Computed values

rhombohedral Li<sub>3</sub>MnAl<sub>3</sub>O<sub>7</sub> (space group R3m, #160) (transition: Néel) was studied in HSE06 fit to orders, where its θ<sub>CW</sub> (HSE06, fit to magnetic configurations) equals -2551 K. orthorhombic ThZr<sub>3</sub>Pt<sub>4</sub> (space group Pmm2, #25) was studied in DFT-r2SCAN, where its computed band-gap energy equals 0.00 eV. Within DFT-r2SCAN, monoclinic GeNbO (space group C2, #5) (remark: the magnetic order is undecided) is found to have a magnetization M of 0.02 μB/atom. Within DFT-r2SCAN, tetragonal Co<sub>2</sub>Rh<sub>4</sub>Be<sub>2</sub>Al<sub>3</sub> (space group I4/mmm, #139) is found to have a heat of formation of -0.78 eV per atom.